Computed values

The (11-20) facet of InAlPSb in R3m, rhombohedral (10.8 Å film) was studied in HSE06@PBE, where its ionization potential equals 5.33 eV.

Within r²SCAN, Hf5Al2C3 in R-3m, rhombohedral is found to have a density of states within about 0.4 eV of the Fermi level of 0.260 states/eV per atom.

Within MACE-MPA-0 (machine-learned potential), YScTa2O8 in P2 is found to have a shear modulus (Hill average) of 53.10 GPa, a Young's modulus (Hill average) of 141.9 GPa, a highest zone-centre vibration of the computed cell of 791.0 cm⁻¹, an energy of mixing from YTaO4 and ScTaO4 in the P2/c structure of 14.49 meV/atom, a Poisson's ratio (Hill average) of 0.336 and a longitudinal speed of sound in a polycrystal of 5.608 km/s.

A 2D sheet of LaYTe6 in Amm2, orthorhombic (2 layers) was studied in PBE+D3(BJ) (remark: doubtful), where its cleavage energy equals 0.40 J/m2.

Within PET-OMat-S (machine-learned potential), the (11-20) facet of InGaAsSb in R3m, rhombohedral (8.6 Å film) is found to have a surface energy of 0.29 J/m2.

Within GGA-PBEsol, C on the N site (next to 3 Sc and 3 Y) in YSc2N3 in P-3m1, trigonal (1 in 12) is found to have a lattice constant a of 3.265 Å, a lattice constant c of 8.006 Å, a mean distance from the doped site to its 6 nearest neighbours of 2.346 Å and a change in volume per atom of 0.935 %.

Ga at a substitutional site in BC8 C (1 in 32) was studied in GGA-PBE (remark: doubtful: it includes the strain energy of another functional's geometry), where its substitution energy equals 6.47 eV.

Within GGA-PBEsol, the (11-20) facet of Al2PAs in R3m, rhombohedral (5.9 Å film) is found to have an electron affinity of 5.20 eV.

The (100) surface of rutile SnO2 in P42/mnm (11.9 Å film) was studied in PBEsol+D3(BJ), where its electron affinity equals 6.60 eV. Experiment gives SnO2 (P42/mnm) an electron affinity of 4.8 eV.

A neutral Sb vacancy (site 1 of 2) in In2PSb in R3m (32-atom cell) was studied in GGA-PBEsol, where its mean outward shift of the defect site's first shell of neighbours equals -0.444 Å and its largest shift of a host atom equals 0.668 Å.

CsRbPtCl6 in F-43m, cubic was studied in GGA-PBEsol, where its longitudinal speed of sound in a polycrystal equals 2.318 km/s, its transverse speed of sound in a polycrystal equals 1.323 km/s and its elastic Debye temperature equals 143.8 K.

The (11-20) facet of HgMg3S2Se2 in P3m1, trigonal (6.2 Å film) was studied in DFT-LDA (remark: doubtful: it includes the strain energy of another functional's geometry), where its surface energy equals 0.62 J/m2.

The (110) facet of TlI in Fm-3m, cubic (12.6 Å film) was studied in GGA-PBE, where its surface energy equals 0.13 J/m2.

Within DFT-LDA, Ge on the Al site (site 1 of 3) in InAl3O6 in R3, rhombohedral (1 in 12) is found to have a substitution energy of 5.94 eV.

TiSiO4 in F-43m, cubic was studied in r²SCAN (remark: doubtful: the cell's symmetry or starting geometry may have kept it from a lower structure), where its mean electronic relative permittivity equals 2.460.

ZnSnPAs in Pmm2, orthorhombic was studied in GGA-PBE, where its computed gap between filled and empty levels equals 0.000 eV.

SnSiO4 in P2_1, monoclinic was studied in GGA-PBEsol, where its density equals 3.971 g/cm³, its mean distance to the nearest neighbour equals 1.742 Å, its lattice constant a equals 5.331 Å, its lattice constant b equals 4.237 Å, its lattice constant c equals 7.804 Å and its β of the conventional cell equals 90.01 °.

Within GGA-PBEsol, a neutral O vacancy (next to 2 Ge and 1 Sn) in SnGe2SiO8 in Cmm2, orthorhombic (24-atom cell) is found to have a mean outward shift of the defect site's first shell of neighbours of -0.096 Å and a largest shift of a host atom of 0.336 Å.

Within HSE, the (110) facet of chalcopyrite BeSiN2 (7.2 Å film) is found to have an electron affinity of 3.34 eV.

The (100) facet of RbLiS in P4/nmm, tetragonal (10.9 Å film) was studied in GGA-PBEsol, where its mean distance to the nearest neighbour equals 2.689 Å, its distance between the film's outermost nuclei equals 9.072 Å and its shortest distance between two atoms equals 2.379 Å.

Within PBEsol+D3, the (10-10) facet of InN (9.3 Å film) is found to have an ionization potential of 5.21 eV.

Within r²SCAN, a neutral interstitial F atom in SnSi3 in Cmcm, orthorhombic (32-atom cell) is found to have a largest shift of a host atom of 0.950 Å.

Within DFT-LDA, the (001) facet of rutile WO2 (8.0 Å film) (remark: doubtful: it includes the strain energy of another functional's geometry) is found to have a surface energy of 2.15 J/m2.

Within DFT-LDA, the (110) facet of zinc-blende CdS in F-43m, cubic (8.3 Å film) is found to have an electron affinity of 4.66 eV. Measurements on CdS (P63mc) find an electron affinity of 4.5 eV (n-type).